Calculated properties

MgSm2Y in P4mm by LDA (VWN) => electronic density of states near the Fermi level (within about 0.2 eV) 6.310 states/eV per atom, ⟨vF⟩ 0.516 10⁵ m/s, spin polarization around the Fermi energy 80.69 %, maximum local spin moment 5.843 Bohr magnetons
monoclinic CdMg2 in #15 by mBEEF => electronic density of states near the Fermi level (within about 0.2 eV) 0.297 states/eV per atom
ScRh2NiB in P4/mmm, -3% biaxial strain in the (110) plane by GGA-PBEsol => electronic density of states near the Fermi level (within about 0.2 eV) 0.059 states/eV per atom, strain energy Es 26.21 meV per atom, average in-plane normal stress (+ tensile, − compressive) -11.16 GPa
trigonal Rh2CaO6 in #162 by GGA-PBEsol => electronic density of states near the Fermi level (within about 0.2 eV) 0.820 states/eV per atom, spin polarization around the Fermi energy 38.49 %, VRH shear modulus G 42.36 GPa, Young's modulus (Voigt–Reuss–Hill average) 111.5 GPa, elastic constant C11 223.6 GPa, elastic constant C12 128.5 GPa
tetragonal Al2ZnZr in #123 by r²SCAN => electronic density of states near the Fermi level (within about 0.2 eV) 0.235 states/eV per atom
rhombohedral NbW in #146 by HSE06 => electronic density of states near the Fermi level (within about 0.2 eV) 0.699 states/eV per atom
trigonal CdSb2 in #164 by GGA-PBEsol => electronic density of states near the Fermi level (within about 0.2 eV) 0.411 states/eV per atom, ⟨vF⟩ 8.810 10⁵ m/s, polarization-averaged intraband plasma energy 6.585 eV, ħω_p,ab 6.584 eV, ħω_p,c 6.586 eV, ⟨ρλ⟩ (orientational average) 12.21 10⁻¹⁶ Ω m²
tetragonal Ru3Zr2Hf in #123 by HSE06 => electronic density of states near the Fermi level (within about 0.2 eV) 0.173 states/eV per atom, VRH shear modulus G 109.5 GPa, Young's modulus (Voigt–Reuss–Hill average) 278.4 GPa, elastic constant C11 408.1 GPa, elastic constant C12 101.6 GPa, elastic constant C13 101.0 GPa
rhombohedral Cu3AsSe3S in #160, under an applied pressure of 1 GPa by HSE06 => electronic density of states near the Fermi level (within about 0.2 eV) 0.131 states/eV per atom
orthorhombic Co2MoTa in #65 by r²SCAN => electronic density of states near the Fermi level (within about 0.2 eV) 0.879 states/eV per atom, ⟨vF⟩ 4.233 10⁵ m/s, polarization-averaged intraband plasma energy 6.366 eV, ⟨ρλ⟩ (orientational average) 6.261 10⁻¹⁶ Ω m²
WRuCu2 in I4/mmm by r²SCAN => electronic density of states near the Fermi level (within about 0.2 eV) 0.502 states/eV per atom, ⟨vF⟩ 5.396 10⁵ m/s, polarization-averaged intraband plasma energy 5.844 eV, ħω_p,ab 6.612 eV, ħω_p,c 3.875 eV, ⟨ρλ⟩ (orientational average) 9.156 10⁻¹⁶ Ω m²
orthorhombic PdCoFe2 in #65 by PBEsol+SOC => electronic density of states near the Fermi level (within about 0.2 eV) 0.827 states/eV per atom, maximum local spin moment 2.676 Bohr magnetons, maximum absolute local orbital moment 0.090 Bohr magnetons
tetragonal GaNi4Fe3 in #123 by HISS (remark: doubtful: it relaxed to a cell whose proportions differ from the given one's by over 8%) => electronic density of states near the Fermi level (within about 0.2 eV) 0.190 states/eV per atom, spin polarization around the Fermi energy 12.58 %, maximum local spin moment 3.560 Bohr magnetons
TiMoN in P4/nmm by LDA => electronic density of states near the Fermi level (within about 0.2 eV) 0.602 states/eV per atom
tetragonal AgTi2 in #139, under uniaxial strain of -1.5% in the [001] direction by r²SCAN => electronic density of states near the Fermi level (within about 0.2 eV) 0.525 states/eV per atom, ⟨vF⟩ 3.952 10⁵ m/s, strain energy Es 0.410 meV per atom, uniaxial stress (tension positive) -0.849 GPa
MgY2Cu in P4/mmm, on the lattice of MgY2Ag by OFR2 => electronic density of states near the Fermi level (within about 0.2 eV) 0.999 states/eV per atom, ⟨vF⟩ 3.018 10⁵ m/s
hexagonal PbS2 in #186 by rVV10 (remark: doubtful: it relaxed to a cell whose proportions differ from the given one's by over 8%) => electronic density of states near the Fermi level (within about 0.2 eV) 0.353 states/eV per atom
rutile RuO2, +3% equibiaxial strain in (110), other strain components zero by r²SCAN-L => electronic density of states near the Fermi level (within about 0.2 eV) 0.593 states/eV per atom
orthorhombic AlZn2Ag in #59 by r²SCAN+rVV10 => electronic density of states near the Fermi level (within about 0.2 eV) 0.175 states/eV per atom
tetragonal NiRu2Mo in #123 by GGA-PBEsol => electronic density of states near the Fermi level (within about 0.2 eV) 0.682 states/eV per atom, ⟨vF⟩ 4.511 10⁵ m/s, VRH shear modulus G 158.7 GPa, Young's modulus (Voigt–Reuss–Hill average) 405.6 GPa, elastic constant C11 470.1 GPa, elastic constant C12 194.1 GPa
tetragonal Ru2ZrSb in #123 by MS2 => electronic density of states near the Fermi level (within about 0.2 eV) 0.369 states/eV per atom, ⟨vF⟩ 4.383 10⁵ m/s
Ba2AgCu in P4/mmm by r²SCAN+D3(BJ) => electronic density of states near the Fermi level (within about 0.2 eV) 0.913 states/eV per atom
cubic perovskite FeSrO3, +1.5% equibiaxial strain in (110) by GGA-PBEsol => electronic density of states near the Fermi level (within about 0.2 eV) 0.223 states/eV per atom, spin polarization around the Fermi energy -28.47 %, maximum local spin moment 2.740 Bohr magnetons, strain energy Es 5.290 meV per atom, average in-plane normal stress (+ tensile, − compressive) 5.127 GPa [experiment: unstrained FeSrO3 (perovskite, Pm-3m): ordered moment = 2.7 μB (for Fe, 77 K, helical spin structure)]
hexagonal TaHfCSb in #187 by HSE06 => electronic density of states near the Fermi level (within about 0.2 eV) 0.279 states/eV per atom